Calculated properties

| crystal | space group | case | functional | remark | result |
|---|---|---|---|---|---|
| H-saturated Si(001)-(2×1) surface | - | reaction SiH3CH3(g) + H* → SiH2CH3* + H2(g) (exchange with a surface group; the two bonds swap partners) at a surface Si atom, calculated in a cell of 2.36 square nanometers | transition-state theory on HSE06-D3(BJ)//r²SCAN+rVV10 with a ωB97M-V cluster correction | not checked against measurements | log10 of the first-order rate constant in s⁻¹ for barrier crossing from the adsorbed state at 800 °C -0.1 |
| gas-phase reaction BiBr → Bi + Br | - | - | a collision-limit estimate on ωB97M-V//PBE0-D3(BJ) | not checked against measurements; spin-orbit coupling is treated only roughly | log10 of an upper bound on the high-pressure rate constant in s⁻¹ at 200 °C -12.2; log10 of an upper bound on the high-pressure rate constant in s⁻¹ at 300 °C -7.6; log10 of an upper bound on the high-pressure rate constant in s⁻¹ at 400 °C -4.3 |
| α-titanium | P6₃/mmc | In–vacancy pair moving on the Ti sublattice, path: the lowest for long-range travel within one plane | PBEsol | - | migration barrier 0.53 eV |
| the gas-phase ion-pair formation e⁻ + SiCl2BrI → SiCl2I⁺ + Br⁻ + e⁻ | - | - | CCSD(T)//ωB97X-D3(BJ) | not checked against measurements | thermochemical threshold at 0 K 8.09 eV |
| bare Ru(0001) | - | band of the antisymmetric Ru-O stretch of O bonded to three Ru (2 modes per cell) at the reacting site after the step MoO2Cl2 → MoOCl2* + O*, 1.0 nm² cell | rev-vdW-DF2 | not checked against measurements; the product may have lower forms | infrared intensity per cell for polarization perpendicular to the surface 0.0 km/mol |
| rutile TiO2 with 1 N for O and 1 interstitial H in 16 formula units | - | lowest arrangement found, stress-free, space group Cm, the ideal rutile cell's axes a ≤ b | r²SCAN+rVV10 | not checked against measurements; the rutile cell can't hold a distortion that may lower it | a 4.565 Å; unit-cell dimension b 4.627 Å; c 2.955 Å; formula-unit volume 31.21 Å³; largest departure of a unit-cell angle from 90° 0.1 ° |
| gaseous IrHF | - | name: fluorohydridoiridium | CCSD(T)//ωB97X-D3(BJ) | not checked against measurements; a ground state's spin is unsure | vertical ionization potential 9.53 eV; adiabatic ionisation potential (AIP) 9.40 eV; electron affinity (adiabatic) 2.64 eV |
| the reaction CCCHCHCC* → CCHCHCC* + C* on Mo(110) | - | - | rev-vdW-DF2 | - | breaking C–C bond length in the transition state 2.17 Å; magnitude of the TS imaginary frequency with the slab atoms held fixed 313 1/cm; net Bader charge of the adsorbate at the transition state -2.87 e; ZPVE correction to the forward barrier height -0.06 eV |
| self-trapped hole center in the peroxide configuration (q = +2) in amorphous In-Ga-Zn oxide (1:2:1 cation ratio) | - | in the few-Å vicinity of a VBM O atom, initially threefold coordinated (Ga 1.78 Å, Zn 1.96 Å, In 2.02 Å) | HSE06 (relaxed in HSE06) | a learned potential made the glass; not checked against measurements, and a related check on crystals missed; one site in one model; includes a lasting rearrangement of the glass | (0/2+) level's depth below the conduction band minimum 1.73 eV; (+/2+) level's depth below the conduction band minimum 1.40 eV; (0/2+) level relative to the valence band maximum 1.09 eV; (+/2+) level relative to the valence band maximum 1.42 eV |
| amorphous oxide with a metal composition of In:Ga:Zn = 5:1:3 | - | O atom (bonded to 3 In and 1 Ga at 1.85 to 2.34 Å), no defects, quench #1 | r²SCAN with semicore states | such values missed their lab check; a learned potential made the glass | nuclear quadrupole coupling constant C_Q of ¹⁷O 2.51 MHz |
| amorphous InGaZnO4 | - | O atom (neighbours Ga at 1.91 Å (which has 3 O), Zn at 2.02 Å (4 O), Zn at 2.07 Å (4 O), Zn at 2.08 Å (4 O); 2.74 Å from the defect) at an O vacancy (charge 0; the missing O was bonded to 2 Ga and 1 Zn; nearest metals Ga at 1.4 Å, Ga at 1.5 Å, Zn at 2.8 Å, In at 2.9 Å and In at 3.4 Å) | r²SCAN | such values missed their lab check; a learned potential made the glass; includes a lasting rearrangement of the glass | nuclear quadrupole coupling constant C_Q of ¹⁷O -3.11 MHz; asymmetry ηQ of the quadrupole coupling tensor 0.73 |
| OSG (SiCOH) with one methyl group per three Si atoms (modeled as Si₃₀C₁₀O₅₅H₃₀) | - | one HCl molecule, transition state with closest guest–host pair H···O at 1.73 Å, in one cell's bottleneck centred 1.13 Å from the nearest atom of the glass without the guest | r²SCAN+rVV10 | the glass is a bond-switching model; the top is approximate, as no saddle converged | overall charge on the molecule by Bader partitioning -0.02 e; bond length r of the molecule 1.304 Å; maximum displacement magnitude among the glass matrix atoms 1.78 Å; ΔE_strain of the amorphous host 0.61 eV |
| GaN:La (33.3 cat%), layered hexagonal structure with the layers fixed flat | - | film constrained in plane to the (0001) net of the wurtzite phase, equibiaxial strain +3%, alloy modeled by one Ga₃₂La₁₆N₄₈ SQS | LDA | not checked against measurements | energy referenced to the wurtzite film 276.7 meV per formula unit |
| clean Cu(111) surface | - | C atom (in CH3; bonded to 3 H, and to 3 Cu of the surface) of reacted (3-dimethylaminopropyl)dimethylindium (split into C6H15InN (on Cu) and CH3 (on Cu)), areal coverage of 1.14 per square nanometer | r²SCAN ΔSCF on r²SCAN+rVV10 geometries | not checked against measurements; other products may be lower | core-level C 1s binding-energy shift (relative to C bonded to 3 H and In in gaseous InMe2(dmp), after adding the adsorbate-free surface's work function) -0.18 eV; initial-state part of the C 1s shift (relative to C bonded to 3 H and In in gaseous InMe2(dmp), after adding the adsorbate-free surface's work function) 2.50 eV; final-state (screening) part of the C 1s shift (relative to C bonded to 3 H and In in gaseous InMe2(dmp), after adding the adsorbate-free surface's work function) -2.68 eV |
| Cu(SO₄)₂(H₂O)₄²⁻ ion in water solution | - | octahedral, doublet, ligand bound by 2 sulfuryl O; ligand, in any protonation state: sulfate | ωB97M-V/SMD//B3LYP-D4 with 12 explicit outer waters | - | total charge on the outer waters from IAO population analysis -0.22 e |
| amorphous In-Ga oxide (In:Ga = 1:1) | - | O atom (bonded to 2 In and 2 Ga; 3.82 Å from the defect) at an O vacancy holding one H (charge +1; as H on metal; the missing O was bonded to 1 In and 2 Ga; nearest metals Ga at 1.8 Å, Ga at 2.2 Å, In at 2.5 Å, Ga at 2.8 Å and In at 3.6 Å) | HSE06 on r²SCAN geometries | such values missed their lab check; a learned potential made the glass | nuclear quadrupole coupling constant C_Q of ¹⁷O 2.34 MHz |